Simulation summary

Compound	Space group	System	Functional	Result
TaGe2	P3212	Si substituting for Ge, 1 in 18	DFT (r2SCAN)	substitution energy E_sub -0.29 eV
Y3Co2Sn3	C2/m	(010) surface, 8.6 Å film	hybrid DFT (HSE06)	N(E) within ~0.2 eV of E_F 0.493 states/eV per atom
PdSnSe3	P21/m	sheet, 1 layer	r2SCAN+D3(BJ)	formation enthalpy -0.30 eV/atom
elpasolite-type K2LiFeF6	Fm-3m	neutral Li-on-Fe antisite, 40-atom cell	DFT (r2SCAN)	net spin magnetisation per cell 13 μB; maximum site-projected spin moment 3.657 μB
tetragonal AlInAg2Pd2Zr2	P-4m2	-	r2SCAN+rVV10	N(E) within ~0.4 eV of E_F 0.394 states/eV per atom
zinc-blende indium monophosphide(110) surface	-	film thickness 6.2 Å	hybrid DFT (HSE06)	mean nearest-neighbour distance 2.530 Å; separation of the film's two opposite outermost atomic planes 4.593 Å; shortest interatomic contact 2.511 Å
tetragonal In5CoHf	P4/mmm	neutral vacancy on the In sublattice (11-fold site), 28-atom supercell	HISS	N(E) within ~0.4 eV of E_F 0.307 states/eV per atom
rhombohedral Ni2IrLa(11-20) surface	R3m	film thickness 4.2 Å	HISS+SOC	calculated bandgap 0.00 eV
monoclinic Sn2Mn6CN	C2/m	-	DFT-PBEsol	magnetic moment 1.26 μB per atom
orthorhombic AsOF	Pna21	Si dopant on an As site, 1 of 8 replaced	rev-vdW-DF2	net spin magnetisation per cell 1.002 μB; maximum site-projected spin moment 0.284 μB
tetragonal Zr2Mn2CGe2(100) surface	I4/mmm	film thickness 7.6 Å	HSE03	magnetic moment 1.06 μB per atom
cubic SnZnRh(110) surface	F-43m	film thickness 8.6 Å	DFT-PBEsol	N(E) within ~0.2 eV of E_F 0.511 states/eV per atom
triclinic Pb2Mg2Se3Te(010) surface	P1	film thickness 8.3 Å	hybrid DFT (HSE06)	CBM depth below vacuum 3.25 eV
orthorhombic MoWGeSi3(010) surface	Cmcm	film thickness 11.9 Å	DFT-PBEsol	N(E) within ~0.2 eV of E_F 0.483 states/eV per atom
La3Pt2NiSn3	P-62m	(10-10) surface, 19.7 Å film	r2SCAN+rVV10	N(E) within ~0.2 eV of E_F 0.400 states/eV per atom
trigonal U2SbN2(11-20) surface	P-3m1	film thickness 5.7 Å	hybrid DFT (HSE06)	maximum site-projected spin moment 1.468 μB